compound	symmetry	case	functional	remark	result	measured
zinc-blende CdSe	F4̄3m	(1 1 0) surface plane, film thickness 6.5 Å	DFT-LDA	doubtful: it includes the strain energy of another functional's geometry	γ_surf 0.5 J/m²	-
TiTaCN	R3m	(112̄0) surface plane, film thickness 9.2 Å	DFT (PBE)	doubtful	density of electronic states g(E) within roughly 0.2 eV on either side of the Fermi level 0.299 states/eV per atom	-
α-quartz SiO₂	P3₂21	-	DFT (PBE)	-	length of lattice vector a 5.024 Å; lattice parameter c 5.518 Å; ρ 2.482 g/cm^3; average nearest-neighbor distance 1.636 Å; smallest interatomic separation 1.636 Å	a = 4.9, c = 5.397 Å (α-quartz, single crystal), density = 2.65 g/cm³ (β-quartz (low-temperature form, trigonal), 293 K)
KSnAs	P6₃mc	neutral K vacancy, 24-atom simulation cell	r2SCAN meta-GGA	-	avg. 1NN radial relaxation around the defect (+ outward, − inward) -0.001 Å; largest displacement magnitude among host-lattice atoms 0.057 Å	-